| Compound | Case | Functional | Remark | Molecular ΔE_ads (negative for binding) [eV] |
|---|---|---|---|---|
| W native oxide, modeled as a-WO3 with 4.1 OH/nm² | bis(dimethylamino)dimethylsilane adsorbed, 1.46 nm² cell | ωB97M-V//r²SCAN+rVV10 | not checked against measurements; one patch of a glass that a learned potential made | -1.29 |
| bare molybdenum(110) | Mo(CO)6 adsorbed on a full inhibitor layer of benzotriazole (bound by benzotriazole → C6H5N3*; 2.0 per nm²), less one molecule per cell,, 1.54 nm² cell | r²SCAN+rVV10 | not checked against measurements; the adsorbed molecule has taken so much charge that it has all but reacted | -5.37 |
| amorphous TiO2 with 4.1×10¹⁴ OH/cm² | H2O adsorbed on a full inhibitor layer of butylphosphonic acid (bound by BuPO3H2 + OH* → PC4H10O3* + H2O; 3.4 per nm²), 1.46 nm² cell | r²SCAN+rVV10 | this method missed its lab check on layers' densities and losses; one patch of a glass that a learned potential made | -0.68 |
| bare copper(111) | (cyclopentadienyl)tris(dimethylamido)hafnium adsorbed on a full inhibitor layer of pyrrole (bound by pyrrole → C4H4N* + ½ H2; 4.0 per nm²), 1.48 nm² cell | rev-vdW-DF2//r²SCAN+rVV10 | not checked against measurements | -0.82 |